Simulation summary

| Formula | Case | Method | Remark | Log10 of the rate constant of crossing the barrier in s⁻¹ (from the adsorbed state, 800 °C) | Log10 of the rate constant of crossing the barrier in s⁻¹ (from the adsorbed state, 1000 °C) |
|---|---|---|---|---|---|
| hydrogen-covered silicon (001) 2×1 surface | reaction BCl3(g) + H* → BCl2* + HCl(g) (exchange with a surface group; the two bonds swap partners) at a surface Ge atom next to Ge, in-plane supercell area 2.36 nm² | transition-state theory on HSE06-D3(BJ)//r2SCAN+rVV10 | not checked against measurements | 6.1 | 7.1 |